Calculated properties

beta-Si$_{3}$N$_{4}$, defect pair of a substitutional hafnium impurity at the silicon site and a substitutional carbon impurity at the silicon site, net spin 0 μB at charge -2 and 1 μB at charge -3 by HISS (remark: it has rearranged away from the named sites; such values missed their lab check) → relaxation energy (charge -2, from the geometry of charge -3) 1.00 eV, Huang Rhys factor (charge -2, from the geometry of charge -3) 14, effective phonon energy (charge -2, along the -2/-3 configuration coordinate) 65 meV, relaxation energy (charge -3, from the geometry of charge -2) 0.93 eV, Huang Rhys factor (charge -3, from the geometry of charge -2) 13, effective phonon energy (charge -3, along the -2/-3 configuration coordinate) 64 meV
rock-salt MgO, substitutional gold impurity at the magnesium site, net spin 1 μB at charge 0 and 0 μB at charge -1 by HSE (remark: such values missed their lab check) → relaxation energy (charge 0, from the geometry of charge -1) 1.32 eV, Huang Rhys factor (charge 0, from the geometry of charge -1) 21, effective phonon energy (charge 0, along the 0/-1 configuration coordinate) 54 meV, relaxation energy (charge -1, from the geometry of charge 0) 1.43 eV, Huang Rhys factor (charge -1, from the geometry of charge 0) 23, effective phonon energy (charge -1, along the 0/-1 configuration coordinate) 54 meV
monoclinic Ga$_{2}$O$_{3}$, defect pair of an oxygen-site vacancy and a substitutional sulfur impurity at the oxygen site, on the O site with 3 Ga neighbours at a mean 1.91 Å and the O site with 3 Ga neighbours at a mean 1.91 Å, net spin 0 μB at charge +2 and 1 μB at charge +1, in a metastable form at charge +2 by DD-r2SCAN (remark: one charge is never the lowest (negative U); such values missed their lab check) → relaxation energy (charge +2, from the geometry of charge +1) 1.57 eV
HfZrO$_{4}$ (space group Pc), substitutional gold impurity at the hafnium site, net spin 0 μB at charge -3 and 1 μB at charge -4 by r²SCAN (remark: it has rearranged away from the named sites; one charge is never the lowest (negative U); such values missed their lab check) → relaxation energy (charge -3, from the geometry of charge -4) 1.40 eV, Huang Rhys factor (charge -3, from the geometry of charge -4) 94, effective phonon energy (charge -3, along the -3/-4 configuration coordinate) 12 meV, effective phonon energy (charge -4, along the -3/-4 configuration coordinate) 17 meV
monoclinic HfO$_{2}$ (space group P2$_{1}$/c), defect pair of an oxygen-site vacancy and a substitutional carbon impurity at the oxygen site, on the O site with 4 Hf neighbours at a mean 2.20 Å and the O site with 3 Hf neighbours at a mean 2.08 Å, net spin 0 μB at charge +2 and 1 μB at charge +1, in a metastable form at charge +2 by HSE (remark: one charge is never the lowest (negative U); a lower electronic state was found; such values missed their lab check) → relaxation energy (charge +2, from the geometry of charge +1) 1.54 eV, relaxation energy (charge +1, from the geometry of charge +2) 3.23 eV
wurtzite AlN (space group P63mc), Ti on Al's site next to interstitial H, net spin 0 μB at charge 0 and 1 μB at charge -1 by HISS (remark: such values missed their lab check) → relaxation energy (charge 0, from the geometry of charge -1) 0.84 eV, Huang Rhys factor (charge 0, from the geometry of charge -1) 9.3, effective phonon energy (charge 0, along the 0/-1 configuration coordinate) 85 meV, relaxation energy (charge -1, from the geometry of charge 0) 0.85 eV, Huang Rhys factor (charge -1, from the geometry of charge 0) 9.8, effective phonon energy (charge -1, along the 0/-1 configuration coordinate) 81 meV
tetragonal SrTiO$_{3}$, substitutional technetium impurity at the titanium site, net spin 3 μB at charge 0 and 2 μB at charge -1 by r²SCAN (remark: one charge would lose its carrier to a band; depends on the cell's size; may include a distortion of the host itself; such values missed their lab check) → relaxation energy (charge 0, from the geometry of charge -1) 0.38 eV, Huang Rhys factor (charge 0, from the geometry of charge -1) 8.0, effective phonon energy (charge 0, along the 0/-1 configuration coordinate) 15 meV, relaxation energy (charge -1, from the geometry of charge 0) 0.38 eV, Huang Rhys factor (charge -1, from the geometry of charge 0) 9.4, effective phonon energy (charge -1, along the 0/-1 configuration coordinate) 12 meV
cubic AlAs, antisite aluminum on the arsenic sublattice, net spin 0 μB at charge +4 and 1 μB at charge +3 by HISS (remark: one charge is never the lowest (negative U); such values missed their lab check) → relaxation energy (charge +4, from the geometry of charge +3) 0.60 eV, Huang Rhys factor (charge +4, from the geometry of charge +3) 30, effective phonon energy (charge +4, along the +4/+3 configuration coordinate) 19 meV, relaxation energy (charge +3, from the geometry of charge +4) 0.56 eV, Huang Rhys factor (charge +3, from the geometry of charge +4) 29, effective phonon energy (charge +3, along the +4/+3 configuration coordinate) 18 meV
wurtzite GaN, defect pair of a gallium-site vacancy and a substitutional cadmium impurity at the gallium site, net spin 2 μB at charge -2 and 1 μB at charge -3 by DD-r2SCAN (remark: the pair isn't bound at some charges; such values missed their lab check) → relaxation energy (charge -2, from the geometry of charge -3) 0.59 eV, Huang Rhys factor (charge -2, from the geometry of charge -3) 14, effective phonon energy (charge -2, along the -2/-3 configuration coordinate) 36 meV, relaxation energy (charge -3, from the geometry of charge -2) 0.66 eV, Huang Rhys factor (charge -3, from the geometry of charge -2) 15, effective phonon energy (charge -3, along the -2/-3 configuration coordinate) 40 meV
diamond cubic Si (space group Fd-3m), defect pair of tellurium on a lattice site and antimony on a lattice site, net spin 0 μB at charge +3 and 1 μB at charge +2 by r²SCAN (remark: the pair isn't bound at some charges; one charge would lose its carrier to a band; such values missed their lab check) → relaxation energy (charge +3, from the geometry of charge +2) 0.18 eV, Huang Rhys factor (charge +3, from the geometry of charge +2) 12, effective phonon energy (charge +3, along the +3/+2 configuration coordinate) 15 meV, relaxation energy (charge +2, from the geometry of charge +3) 0.13 eV, Huang Rhys factor (charge +2, from the geometry of charge +3) 12, effective phonon energy (charge +2, along the +3/+2 configuration coordinate) 11 meV
rutile TiO2 (space group P42/mnm), Cu on Ti's site, net spin 1 μB at charge -2 and 0 μB at charge -3 by DD-r2SCAN (remark: a lower electronic state was found; depends on the cell's size; such values missed their lab check) → relaxation energy (charge -2, from the geometry of charge -3) 0.72 eV, Huang Rhys factor (charge -2, from the geometry of charge -3) 17, effective phonon energy (charge -2, along the -2/-3 configuration coordinate) 32 meV, relaxation energy (charge -3, from the geometry of charge -2) 0.66 eV, Huang Rhys factor (charge -3, from the geometry of charge -2) 17, effective phonon energy (charge -3, along the -2/-3 configuration coordinate) 28 meV
low quartz (SiO$_{2}$), defect pair of a substitutional fluorine impurity at the oxygen site and a substitutional carbon impurity at the silicon site, net spin 0 μB at charge +1 and 1 μB at charge 0, in a metastable form at charge +1 by HISS (remark: it has rearranged away from the named sites; such values missed their lab check) → relaxation energy (charge +1, from the geometry of charge 0) 2.69 eV, Huang Rhys factor (charge +1, from the geometry of charge 0) 42, effective phonon energy (charge +1, along the +1/0 configuration coordinate) 60 meV, relaxation energy (charge 0, from the geometry of charge +1) 2.08 eV, Huang Rhys factor (charge 0, from the geometry of charge +1) 29, effective phonon energy (charge 0, along the +1/0 configuration coordinate) 67 meV
monoclinic ZrO$_{2}$ (space group P2$_{1}$/c), substitutional technetium impurity at the zirconium site, net spin 2 μB at charge -1 and 1 μB at charge -2 by HSE (remark: the spin is unsure; such values missed their lab check) → relaxation energy (charge -1, from the geometry of charge -2) 0.84 eV, Huang Rhys factor (charge -1, from the geometry of charge -2) 16, effective phonon energy (charge -1, along the -1/-2 configuration coordinate) 45 meV, relaxation energy (charge -2, from the geometry of charge -1) 0.75 eV, Huang Rhys factor (charge -2, from the geometry of charge -1) 15, effective phonon energy (charge -2, along the -1/-2 configuration coordinate) 42 meV
zircon (ZrSiO$_{4}$), substitutional phosphorus impurity at the silicon site, net spin 1 μB at charge -2 and 0 μB at charge -3, in a metastable form at charge -3 by r²SCAN (remark: one charge is never the lowest (negative U); one charge would lose its carrier to a band; from an extrapolated curve; such values missed their lab check) → relaxation energy (charge -3, from the geometry of charge -2) 0.92 eV, Huang Rhys factor (charge -3, from the geometry of charge -2) 22
cubic Y$_{2}$O$_{3}$, substitutional hafnium impurity at the yttrium site, on the Y site with 6 O neighbours at a mean 2.28 Å, net spin 0 μB at charge +1 and 1 μB at charge 0, in a metastable form at charge +1 by r²SCAN (remark: from an extrapolated curve; such values missed their lab check) → relaxation energy (charge 0, from the geometry of charge +1) 1.19 eV, Huang Rhys factor (charge 0, from the geometry of charge +1) 33
alpha-Al$_{2}$O$_{3}$, substitutional carbon impurity at the oxygen site, net spin 0 μB at charge +2 and 1 μB at charge +1 by HSE (remark: it has rearranged away from the named sites; a lower electronic state was found; one charge is never the lowest (negative U); such values missed their lab check) → relaxation energy (charge +2, from the geometry of charge +1) 2.26 eV, Huang Rhys factor (charge +2, from the geometry of charge +1) 31, effective phonon energy (charge +2, along the +2/+1 configuration coordinate) 69 meV, relaxation energy (charge +1, from the geometry of charge +2) 4.44 eV, Huang Rhys factor (charge +1, from the geometry of charge +2) 79, effective phonon energy (charge +1, along the +2/+1 configuration coordinate) 53 meV
zinc-blende SiGe (space group F-43m), defect pair of a germanium-site vacancy and a substitutional phosphorus impurity at the germanium site, an ordered alloy, net spin 1 μB at charge 0 and 0 μB at charge -1 by HISS (remark: the same atoms are lower as another defect; it has rearranged away from the named sites; a lower electronic state was found; such values missed their lab check) → relaxation energy (charge 0, from the geometry of charge -1) 0.43 eV, relaxation energy (charge -1, from the geometry of charge 0) 0.26 eV
zinc-blende GaAs (space group F-43m), substitutional sodium impurity at the gallium site, net spin 0 μB at charge 0 and 1 μB at charge -1 by HSE (remark: the spin is unsure; may be a broken-symmetry spin state; from an extrapolated curve; such values missed their lab check) → relaxation energy (charge 0, from the geometry of charge -1) 0.19 eV, Huang Rhys factor (charge 0, from the geometry of charge -1) 20
rutile GeO$_{2}$, substitutional rhodium impurity at the germanium site, net spin 1 μB at charge 0 and 0 μB at charge -1 by HISS (remark: such values missed their lab check) → relaxation energy (charge 0, from the geometry of charge -1) 0.80 eV, Huang Rhys factor (charge 0, from the geometry of charge -1) 9.8, effective phonon energy (charge 0, along the 0/-1 configuration coordinate) 75 meV, relaxation energy (charge -1, from the geometry of charge 0) 0.81 eV, Huang Rhys factor (charge -1, from the geometry of charge 0) 9.9, effective phonon energy (charge -1, along the 0/-1 configuration coordinate) 77 meV
A-type La$_{2}$O$_{3}$, substitutional carbon impurity at the oxygen site, net spin 1 μB at charge -1 and 0 μB at charge -2 by HSE (remark: such values missed their lab check) → relaxation energy (charge -1, from the geometry of charge -2) 0.73 eV, Huang Rhys factor (charge -1, from the geometry of charge -2) 21, effective phonon energy (charge -1, along the -1/-2 configuration coordinate) 27 meV, relaxation energy (charge -2, from the geometry of charge -1) 0.73 eV, Huang Rhys factor (charge -2, from the geometry of charge -1) 21, effective phonon energy (charge -2, along the -1/-2 configuration coordinate) 27 meV
bixbyite In$_{2}$O$_{3}$, substitutional tellurium impurity at the oxygen site, net spin 1 μB at charge +3 and 0 μB at charge +2, in a metastable form at charge +2 by DD-r2SCAN (remark: it has rearranged away from the named sites; one charge is never the lowest (negative U); such values missed their lab check) → relaxation energy (charge +3, from the geometry of charge +2) 1.15 eV, Huang Rhys factor (charge +3, from the geometry of charge +2) 46, effective phonon energy (charge +3, along the +3/+2 configuration coordinate) 22 meV, relaxation energy (charge +2, from the geometry of charge +3) 1.07 eV, Huang Rhys factor (charge +2, from the geometry of charge +3) 47, effective phonon energy (charge +2, along the +3/+2 configuration coordinate) 19 meV
4H-SiC, defect pair of a silicon-site vacancy and a substitutional nitrogen impurity at the carbon site, on the hexagonal site of C and the quasi-cubic site of Si, net spin 2 μB at charge -1 and 1 μB at charge -2 by HISS (remark: such values missed their lab check) → relaxation energy (charge -1, from the geometry of charge -2) 0.40 eV, Huang Rhys factor (charge -1, from the geometry of charge -2) 5.4, effective phonon energy (charge -1, along the -1/-2 configuration coordinate) 67 meV, relaxation energy (charge -2, from the geometry of charge -1) 0.43 eV, Huang Rhys factor (charge -2, from the geometry of charge -1) 5.5, effective phonon energy (charge -2, along the -1/-2 configuration coordinate) 70 meV